An ordered monolayer of the amine C6H7N (R-NH2 → RNH2*, R = phenyl) on unpassivated tetragonal W₂N(001) slab with the β-Mo₂N structure (3.64 molecules per nm², 2 per cell) was studied in optB88-vdW on rev-vdW-DF2 geometries (remark: not checked against measurements; noisy by about 0.05 eV), where its Φ_bare equals 4.23 eV.
Within ωB97M-V//ωB97X-D3(BJ), the gas-phase abstraction reaction between Rh(Me-amd)(CO)₂ and CH₃ producing Rh(CH₃NC(CH₂)NCH₃)(CO)₂ plus CH₄ (Me-amd: N,N'-dimethylacetamidinate) is found to have an Eckart tunneling coefficient of the highest-lying transition state at 100 °C of 9.1, an Eckart tunneling coefficient of the highest-lying transition state at 200 °C of 3.6, an Eckart tunneling coefficient of the highest-lying transition state at 300 °C of 2.4 and an Eckart tunneling coefficient of the highest-lying transition state at 400 °C of 1.9.
An O atom (bonded to 2 Ga and 1 Zn; 3.48 Å from the defect) at an O vacancy (charge +2; the missing O was bonded to 1 In, 1 Ga and 1 Zn; nearest metals Zn at 2.4 Å, Ga at 2.8 Å, In at 2.9 Å, Ga at 3.1 Å and Ga at 3.2 Å) in non-crystalline In–Ga–Zn oxide with [In]:[Ga]:[Zn] = 1:2:1 was studied in HSE06 on r2SCAN geometries (remark: such values missed their lab check; a learned potential made the glass), where its C_Q (e²qQ/h) of ¹⁷O equals 4.55 MHz.
Within r2SCAN+rVV10, one H2 molecule in As₂Se₃ in the amorphous state (at one cell's bottleneck, centred 1.98 Å from the nearest atom of the undisturbed glass, closest contact H to Se 2.56 Å) (remark: not checked against measurements; a learned potential made the glass) is found to have an activation energy for permeation, from the gas phase to the top of the easiest path through the glass of 0.54 eV, a diffusion barrier (highest point on the lowest-barrier path through the glass, relative to the lowest-energy site) of 0.59 eV and a ΔE_ZPE for the barrier to permeation of 0.10 eV.
Within HSE06 (relaxed in HSE06), F on O's site in amorphous InGaZnO4 (cooled at 3 K/ps) (at an O site originally bonded to Zn at 2.02 Å, In at 2.07 Å, Zn at 2.10 Å, In at 2.12 Å) (remark: a learned potential made the glass; not checked against measurements; one site in one model; includes a lasting rearrangement of the glass) is found to have a Fermi level, counted upwards from the conduction band minimum, at which the ion takes two electrons and parts into a neutral O vacancy and a distant ion (charge +1) of 0.63 eV.
Within LAK on r2SCAN geometries, an O atom (of a hydroxyl; neighbours In at 2.18 Å (which has 4 O), In at 2.23 Å (6 O), In at 2.32 Å (7 O); H at 0.980 Å; 0.98 Å from the defect) at interstitial H (charge -1; as a hydroxyl; nearest metals In at 2.6 Å, In at 2.8 Å, In at 2.8 Å, In at 2.8 Å and Ga at 2.8 Å) in amorphous ternary oxide containing indium and gallium in a mole ratio of 2 to 1 (remark: such values missed their lab check; a learned potential made the glass; metals trap two of the electrons, and in HSE06 such forms are almost never as stable as charge +1; includes a lasting rearrangement of the glass) is found to have a C_Q (e²qQ/h) of ¹⁷O of -6.18 MHz and an electric-field-gradient (EFG) asymmetry η of 0.56.
the Al-N bond cleavage of Al(OH)₂(H₂O)-NHAl(OH)₂(H₂O) by aqueous H₂O₂ on a path conserving the O-O bond of H₂O₂, with Al(OH)₂(H₂O)-NHAl(OH)₂(H₂O) a cluster model of AlN (3 further explicit waters, etchant at 1 mol/L, a path on which the metal first binds the new group) was studied in LC-ωPBE-D3(BJ)/SMD//B3LYP-D4 (remark: this method missed its lab check; includes the metal's uptake of water; the metal may hold too few waters; forms with a further bridge, which can be much lower, were left out), where its Gibbs free energy of association of the separated reactants into the reactant complex at 25 °C equals -10.4 kJ/mol, its free energy of TS1 with respect to the isolated reactants at 25 °C (Al–O formation with 2 H transfers) equals 31.0 kJ/mol, its relative Gibbs energy ΔG of the intermediate (bond uncleaved, incoming non-water group bound to the metal, 25 °C, separated reactants as zero) equals 2.4 kJ/mol, its ΔG(TS2, Al–N cleavage + H transfer) vs. separated reactants at 25 °C equals 63.6 kJ/mol and its free energy of the product complex with respect to the isolated reactants at 25 °C equals -38.9 kJ/mol.
Within r2SCAN on r2SCAN+rVV10 geometries, a Cl atom (bonded to Hf, and to La of the surface) of intact adsorbed HfCl4 on hexagonal La₂O₃(0001) hydroxylated to 10.0 OH groups/nm² (coverage 0.83 per nm²) (remark: one of several forms of this termination; the surface is metastable, as it has a lower form; a bond of the surface opens; a little less sure, as it converged slowly) is found to have a Q_Bader of Cl (final state, incl. core-hole charge) of 0.03 e and a core-hole-induced increase in the adsorbate's Bader electron count (overestimates CT) of 0.16.
Within rev-vdW-DF2, C on S's site in free-standing monolayer MoS2 (2H) under 2% biaxial compression (remark: such values missed their lab check) is found to have an acceptor level (0/-1) above E_v of 1.21 eV, an acceptor level (0/-1) below E_c of 0.60 eV, a (0/-1) transition level referenced to vacuum of -4.86 eV, a double acceptor level (-1/-2) above E_v of 2.39 eV, a double acceptor level (-1/-2) below E_c of -0.58 eV and a (-1/-2) transition level referenced to vacuum of -3.67 eV.
the elementary step HCOOH(ad) → HCOO(ad) + H(ad) on acac-modified Ir(211) (ligand density 1.6 nm⁻²) (1.82 nm² cell, acac: acetylacetonate) was studied in harmonic transition-state theory on rev-vdW-DF2 (remark: this method missed its lab check on clean surfaces' barriers; the layer has a lower arrangement that the search missed; counts from the reactant's rearranged layer; the top may be too high, as its layer is in a higher form than the reactant's; the search may have missed a lower arrangement of the layer; any barrier to entering the layer is left out), where its base-10 logarithm of the reaction probability per incident gas molecule at 300 °C, if not blocked by the layer equals 0.0.
an MFM capacitor at V = 0 (film: Pca21 Hf₀.₅Zr₀.₅O₂ (001), both electrodes: W (110)) (8 cation planes thick, ordered alloy, bcc W strained to fit the film, abrupt single-domain model, polarization counted from cubic fluorite, with 1/2 O added and 1/2 H added for each outermost cation at its top interface, at the top electrode) was studied in TASK on r2SCAN+rVV10 geometries (remark: the same calculation in r2SCAN+rVV10 missed its lab check; includes any change in the interface's bonding), where its ΔΦ_B for electrons (P away from electrode − P toward electrode) equals -0.03 eV.
Within rev-vdW-DF2, an ordered monolayer of the thiol C12H10S (R-SH → RS* + H*, R = biphenyl-4-yl, H* on a surface anion) on uncovered (110) surface of SnO₂ with the rutile structure (2.33 molecules per nm², 1 per cell) (remark: this kind of calculation missed its lab check; sensitive to the slab's thickness; such changes were mostly too negative) is found to have a coating-induced vacuum level shift without band bending of -1.58 eV.
Within LDA, wurtzite ZnO with 8.33% Cd on the cation sublattice ((0001) film at +1% biaxial strain, one quasi-random Zn44Cd4O48 cell, uniform polarization reversal through the layered hexagonal structure) (remark: the same calculation in r2SCAN+rVV10 missed its lab check; real films switch at far lower fields) is found to have a homogeneous-switching coercive field from the path's steepest slope, forward of 24.9 MV/cm and a theoretical intrinsic coercivity from the steepest slope of the polarization-reversal path, backward of 24.9 MV/cm.
Within r2SCAN+rVV10 + harmonic transition-state theory on rescaled rev-vdW-DF2 geometries and vibrations, N migration toward the interior of RuAl at its Al/Ru-terminated (110) facet (the most weakly bound atom of an adsorbed layer of 5.3 N atoms/nm² (4 per cell), with the others left on the surface, from its most stable site on the surface to that up to 2.15 Å deep) (remark: not checked against measurements; the slab may have a lower magnetic state) is found to have a log10 of the rate coefficient in 1/s at 200 °C of -2.7, a log10 of the rate coefficient in 1/s at 300 °C of 0.0 and a log10 of the rate coefficient in 1/s at 400 °C of 2.0.
The vacancy–Zr complex (VAl–ZrAl) in wurtzite aluminium nitride in P6₃mc, #186 (charge -1, spin 1/2, about C1 symmetry, nucleus: Al with 4 N at 1.86 to 1.89 Å, 1.89 Å from the atom with the most spin) was studied in r2SCAN on HSE06 geometries (remark: the isotropic part lacks core polarization), where its ²⁷Al isotropic hyperfine coupling constant equals -25.6 MHz and its b(²⁷Al) = (A_∥ − A_iso)/2 equals 0.99 MHz.
Within r2SCAN with semicore states, a Ga atom (bonded to 4 O at 1.83 to 1.90 Å) in Ga₂O₃ in the amorphous state (defect-free, quenched sample 6) (remark: such values missed their lab check; a learned potential made the glass) is found to have a quadrupole interaction constant C_Q of the ⁷¹Ga nucleus of 17.3 MHz.
Within r2SCAN with semicore states, an O atom (bonded to 2 Ga and 1 Zn at 1.83 to 1.97 Å) in amorphous ternary oxide containing gallium and zinc in a mole ratio of 2 to 1 (defect-free, quenched sample 7) (remark: such values missed their lab check; a learned potential made the glass) is found to have a C_Q (e²qQ/h) of ¹⁷O of 5.38 MHz.
An ordered monolayer of the thiol C11H24OS (R-SH → RS* + H*, R = 11-hydroxyundecyl, H* on a surface anion) on uncoated wurtzite-phase ZnO (101̄0) (4.47 molecules per nm², 3 per cell) was studied in BEEF-vdW on rev-vdW-DF2 geometries (remark: this kind of calculation missed its lab check; such changes were mostly too negative), where its coating-induced vacuum level shift without band bending equals -0.78 eV.
Within r2SCAN on HSE06 geometries, a Cu-for-Y substitution (CuY) in cubic yttrium(III) oxide in Ia3̄, #206 (charge -1, spin 1/2, on the Y site with 6 O at a mean 2.28 Å, about C1 symmetry, nucleus: Y with 6 O at 2.24 to 2.37 Å, 4.06 Å from the atom with the most spin) is found to have a Voronoi spin population of the atom of 0.003 electrons.
a single Cu adatom on Al(111) with Ge in a quarter of its top layer was studied in PBEsol (remark: the same calculation in r2SCAN+rVV10 missed its lab check on metal adatoms; the adatom is metastable, as it's lower once it enters or rearranges the surface; the added element's arrangement is assumed), where its E_ad, free-atom reference (negative for exothermic adsorption) equals -3.161 eV.
The H–Ga complex (Hᵢ–Ga_Hf) in ordered Hf₀.₅Zr₀.₅O₂ in Pc, #7 (polar orthorhombic phase, Hf and Zr in alternate (001) planes, charge -1, spin 1/2, about C1 symmetry, nucleus: Zr with 7 O at 2.03 to 2.28 Å, 3.28 Å from the atom with the most spin) was studied in PBEsol on HSE06 geometries (remark: this charge is never the stable one), where its e²qQ/h (⁹¹Zr) equals -23.0 MHz and its Voronoi spin population of the atom equals 0.005 electrons.
The reaction N-H* + ZrCp(NMe2)3 → N-Zr(C5H5)(NMe2)2* + HNMe2 (first ligand exchange) on (101) surface of α-cristobalite SiO₂ at a coverage of 4.9 NH₂ nm⁻² (1.63 nm² cell) was studied in r2SCAN+rVV10 (remark: the surface is metastable, as it has a lower form), where its Hirshfeld atomic charge q of the Zr reaction center at the transition state equals 0.92 e, its slab HOMO energy vs. vacuum after reaction (any gas-phase product removed) equals -4.57 eV, its energy of the slab's lowest unoccupied state relative to the vacuum level after reaction and removal of any gas-phase product equals -0.84 eV and its outward dipole of the supercell after the reaction and removal of any gaseous by-product, minus that of the pre-reaction surface equals -0.09 e Å.
Si replacing Ti at the Σ5 [001] tilt boundary with symmetric (310) boundary planes in NaCl-structure TiN (one solute atom per 0.57 nm²) was studied in r2SCAN (remark: not checked against measurements), where its ΔW_sep per solute atom (Rice-Wang), as-cleaved solute site, negative for embrittlement equals 0.04 eV, its work of separation with solute minus that without, per area (solute not moved to another surface site after cleavage) equals 0.01 J/m² and its free-surface segregation energy ΔE_seg^FS in TiN, relative to the solute on a substitutional bulk site, with the solute where cleavage leaves it (negative = segregation favored) equals -0.42 eV.
Within r2SCAN, MgZnO₂ (Pmc21) with 12.5% of the Zn sites occupied by In (2.6×10²¹ cm⁻³) (ordered alloy, periodic array of neutral dopants, at the undoped r2SCAN lattice, no spin-orbit coupling) (remark: the same calculation in HSE06 missed its lab check) is found to have a calculated electron-induced band gap change in the pristine host (jellium model, equal carrier density) of -0.062 eV, an absorption-edge blueshift for the pristine host with as many added electrons and a uniform compensating background of 1.539 eV, an electron optical effective mass (undoped host, same electron concentration, jellium background) of 0.599 m_0 and a bare plasma energy of the jellium-doped host at the same electron density of 2.47 eV.